[PET-OMat-S (machine-learned potential)] Sr2ZrSnO6 (C2/m), neutral Sr vacancy, 30-atom cell, from the pure elements: E_form = 8.60 eV
[DFT (PBEsol)] K2MnCl4Br2 (I4/mmm): cell length a = 6.914 Å, c lattice constant = 9.813 Å, theoretical density = 3.078 g/cc, average distance from each atom to its closest neighbor = 2.560 Å, avg. distance from K to its 12 NNs = 3.465 Å
[HSEsol] YScAgIn (F-43m), neutral Sc vacancy, 32-atom cell: electronic DOS in a window of about ±0.4 eV centered on the Fermi energy = 0.492 states/eV per atom
[r2SCAN meta-GGA] NaLi2InF6 (R3): calculated max. energy gap near EF = 6.188 eV, calculated highest occupied to lowest unoccupied eigenvalue gap = 6.188 eV
[r²SCAN+rVV10] Al1 Pd2 Sr1 (No. 166): atomic volume = 21.8 Å³ per atom
[DFT (PBEsol)] F6 Fr1 Mn1 Rb1(110) slab (No. 216), d_slab = 6.3 Å: surface energy per unit area = 0.12 J m-2
[r2SCAN meta-GGA] Ba5 O8 Sr1 Zr1 (No. 71): atomic volume = 20.3 Å³ per atom
[r2SCAN meta-GGA] Bi1 In1 (No. 129): electronic DOS in a window of about ±0.4 eV centered on the Fermi energy = 0.312 states/eV per atom
[r²SCAN+SOC] Ir1 Rh1 W1(010) slab (No. 11), d_slab = 8.7 Å: work function Φ = 5.12 eV
[DFT (PBEsol)] RbHS (Cmcm), neutral H interstitial, 24-atom cell: total spin moment ms of the cell = 1 μB, largest on-site spin moment = 0.076 μB
[r2SCAN meta-GGA] As2 Be1 K2 Rb2, film, in (11-20) orientation,, roughly 8 angstroms thick, using the ordered phase's crystallographic axes: VBM depth below vacuum = 2.74 eV
[r²SCAN+rVV10] Ca1 Ni2 P4 (No. 70) (remark: doubtful: it includes the strain energy of another functional's geometry): enthalpy of formation = -0.70 eV per atom
[optB88-vdW] Ca2 Mg1 Sr2(110) slab (No. 139), d_slab = 5.9 Å: electronic DOS in a window of about ±0.2 eV centered on the Fermi energy = 1.153 states/eV per atom
[r2SCAN meta-GGA] Ga2 Sn1 Te1(110) slab (No. 122), d_slab = 10.9 Å: surface energy per unit area = 0.51 J m-2
[GAM] Ga1 Si1 Ti6 (No. 187), Si-site As, on 1 of 6 sublattice sites: substitution energy = 1.05 eV
[DFT (PBEsol)] L10 FePt, Fe-site Cu, on 1 of 16 sublattice sites: cell length a = 2.696 Å, c lattice constant = 3.697 Å, average distance from the impurity site to the 12 nearest atoms = 2.679 Å, lattice volume change on a per-atom basis = 0.015 %